Simulation summary

Within RPBE, AlMg₂B₆ (space group P6/mmm, hexagonal) is found to have a density of states N(E) averaged over approximately E_F ± 0.4 eV of 0.156 states/eV per atom.
The (110) surface plane of bcc W (4.5-Å-thick slab) was studied in BLYP+SOC, where its density of states N(E) averaged over approximately E_F ± 0.2 eV equals 0.966 states/eV per atom.
Within PBE, the (001) surface plane of Al₂Ga (space group C2/m, monoclinic) (14.1-Å-thick slab) is found to have an avg. NN distance r_NN of 2.868 Å, a film thickness (nucleus to nucleus) of 12.03 Å and a smallest interatomic separation of 2.842 Å.
As measured, SnO2 (P42/mnm) has an electron mass of 0.3 m_e (density-of-states). Within GLLB-SC, SnO2 (space group P63mc) is found to have a CBM effective mass of 0.33 m₀.
Ba₂TeS₅ (space group Cmm2, orthorhombic) was studied in PBEsol0, where its computed band gap equals 2.54 eV.
Within LDA, a nanosheet of TiSeTe (space group P3m1, trigonal) (thickness 1 layer) (remark: doubtful) is found to have a work function φ of 5.06 eV.
Within RPBE, the (111) surface plane of L1₂-ordered Pt₃Ag (6.8-Å-thick slab) is found to have a density of states N(E) averaged over approximately E_F ± 0.2 eV of 1.119 states/eV per atom.
A nanosheet of VTiSe₂Te₂ (space group Pm, monoclinic) (thickness 1 layer) was studied in PBE+D3(BJ), where its formation energy equals -0.57 eV/atom.
RuTiSn₂Ba₄O₁₂ (space group I4/mmm, tetragonal) was studied in r2SCAN (remark: doubtful), where its density of states N(E) averaged over approximately E_F ± 0.4 eV equals 0.127 states/eV per atom and its spin polarization near the Fermi level equals -92.35 %.
Within PET-OMat-S+D3(BJ) (machine-learned potential), a nanosheet of MoWS₂Se₂ (space group Cm, monoclinic) (3 ML) is found to have a cleavage energy of 0.54 J m-2.
In2AlGaP2As2 (space group Fmm2) was studied in PET-MAD-S 1.6+D3(BJ) (machine-learned potential), where its cell volume per atom equals 23.8 Å³/atom.
Within GFN1-xTB (tight binding), Al2GaAs3 (space group Cc) is found to have a cell volume per atom of 22.4 Å³/atom.
Within r2SCAN, a neutral vacant nitrogen site in a sheet of AlN (32-site supercell) is found to have a net spin magnetization integrated over the cell of 1 μ_B and a largest atomic spin magnetic moment of 0.028 μ_B.
Within PBE, a neutral vacant oxygen site in SnZrBa₂O₆ (space group Fm3̄m, cubic) (40-site supercell) is found to have a mean outward NN displacement Δr around the defect of -0.122 Å and a maximum change in position of a host atom of 0.385 Å.
Within PBE, the (110) surface plane of D03 CoFe₃ (space group Fm3̄m, cubic) (8.0-Å-thick slab) is found to have a net magnetization of 2.43 μB per atom.
delafossite CoPdO₂ (space group R3̄m, rhombohedral) was studied in r2SCAN (remark: doubtful), where its density of states N(E) averaged over approximately E_F ± 0.2 eV equals 0.125 states/eV per atom.
Within RPBE, a bismuth-for-germanium substitution in GeSiN₂O (space group Cm, monoclinic) (25% Bi-doped) is found to have a net spin magnetization integrated over the cell of 1 μ_B and a largest atomic spin magnetic moment of 0.282 μ_B.
Experiment gives Pd (Fm-3m) a work function of 4.99 eV (value at 0 K, vacuum thermionic emission). The (001) surface plane of fcc Pd (5.9-Å-thick slab) was studied in PBE, where its work function φ equals 5.12 eV.
ZnMgSe₂ (space group R3m, rhombohedral) was studied in HSE06@PBE, where its computed lowest direct band-gap energy E_dir equals 2.473 eV.
The (001) surface plane of B1 NbC (9.0-Å-thick slab) was studied in PBE, where its avg. NN distance r_NN equals 2.145 Å, its film thickness (nucleus to nucleus) equals 6.799 Å and its smallest interatomic separation equals 2.050 Å.
WNbSe₄ (space group Cm, monoclinic) was studied in rev-vdW-DF2 (remark: doubtful: it includes the strain energy of another functional's geometry), where its formation energy equals -0.68 eV/atom.
The (112̄0) surface plane of CdPbTe₂ (space group R3̄m, rhombohedral) (6.6-Å-thick slab) was studied in PBEsol, where its E_vac − E_CBM equals 4.55 eV.
VTi₂Hf₂N₅ (space group Imm2, orthorhombic) was studied in r2SCAN (remark: doubtful: it includes the strain energy of another functional's geometry), where its formation energy equals -1.76 eV/atom.
Experimentally, MoS2 (P63/mmc) has an electron affinity of 4 eV. A nanosheet of 3R-MoS₂ (space group R3m, rhombohedral) (2 ML) was studied in HSE06 (remark: doubtful: the step to a band edge, which was taken from another method's bands, may not hold here), where its E_vac − E_CBM equals 3.96 eV.